{"formula": "HfZrTiCN2", "sg": "Amm2", "xc": "DFT (PBEsol)", "remark": "doubtful: it includes the strain energy of another functional's geometry", "formation energy referenced to the I4mm phases of HfZr2CN2 and HfTi2CN2 [meV/atom]": 34.68}